DFT results

Crystal & Space group & System & Theory & Remark & Result \\
\hline
amorphous In-Ga-Zn oxide (In:Ga:Zn = 1:3:6) & - & Ga atom (bonded to 4 O; 2.89 Å from the defect) at interstitial H (charge -1; as H on metal; nearest metals Zn at 1.6 Å, Zn at 1.9 Å, Zn at 2.7 Å, Ga at 2.9 Å and Zn at 3.3 Å) & r²SCAN & not checked against measurements; a learned potential made the glass; usually not the lowest form at this charge; includes a lasting rearrangement of the glass; without the cell's charged background, about 0.2 eV higher per unit of positive charge; with the core hole its sign may differ & initial-state contribution to the Ga 1s binding energy shift from the average over Ga atoms in the defect-free film 0.14 eV; Ga 1s BE shift (initial state only, same atom, defective minus pristine) -0.01 eV \\
BiSbTe$_3$ & P2/m & Ti interstitial, an ordered alloy, in the growth that favours it most, with chemical potentials relative to the elements of -2.07 eV for Ti & r2SCAN+rVV10 with HSE06 band edges & an unsure finite-size correction; a lower state may be missing; the defect may not keep this charge in a larger cell; not checked against measurements & ΔE$_f$(q = -1) with the Fermi energy at the VBM 3.16 eV; ΔE$_f$(q = -2) with the Fermi energy at the VBM 4.04 eV \\
hydroxylated monoclinic HfO$_2$(001), with 7.6 bridging OH per nm² & - & reaction O-AlMeCl* + H2O → O-AlCl(OH)* + CH4 (co-reactant's ligand exchange; following O-H* + AlMe2Cl → O-AlMeCl* + CH4; the grafted Al is bonded to two O and one OH of the surface), 1.06 nm² cell & r2SCAN+rVV10 & - & ε$_{HOMO}$ of the starting slab relative to the vacuum level -6.81 eV; E$_{LUMO}$ of the slab vs. vacuum (before the step) -2.73 eV; slab HOMO energy vs. vacuum after reaction (any gas-phase product removed) -7.22 eV; lowest unoccupied eigenvalue of the final-state slab (E$_{vac}$ = 0, any gas-phase product removed) -2.69 eV \\
dissociation of adsorbed (CH$_3$)$_3$CNH$_2$ into adsorbed CH$_3$C(CH$_2$)(CH$_3$)NH$_2$ and H on C$_2$H$_5$-precovered Ru(0001) (4.9 C$_2$H$_5$ per nm²) & - & 1.02 nm² cell & r2SCAN+rVV10//rev-vdW-DF2 & the same calculation in rev-vdW-DF2 missed its lab check on clean surfaces' barriers; the layer has a lower arrangement that the search missed; the layer rearranges into a higher form than its reference, and a lower one may exist; the search may have missed a lower arrangement of the layer; any barrier to entering the layer is left out & E$_a$,app (from the gas-phase reactant) 0.05 eV \\